Computed values

Task: estimate the PBE result for NbRb3Se4 (space group I-42m) (under an applied pressure of 1.5 GPa).
Answer: directional harmonic mean hole mass ⟨1/mh*⟩⁻¹ 2.383 mₑ

Q: What does PBEsol give for Cu2Mn2GeSb (space group Pmm2)?
A: The average volume per atom is 14.7 A^3/atom.

Task: estimate the PBEsol result for CoRhRuNb (space group Pmmm) (under biaxial strain of +4.5% in the (001) plane).
Answer: average volume per atom 14.0 A^3/atom

Task: estimate the PBE+D3(BJ) result for bismuth telluride (space group R-3m) ((0001) in-plane biaxial strain of +2%, no out-of-plane cell relaxation).
Answer: average nearest-neighbor distance ⟨dNN⟩ 3.130 angstrom, minimum distance from Bi to its nearest neighbors 3.094 angstrom and longest Bi bond length in the first coordination shell 3.274 angstrom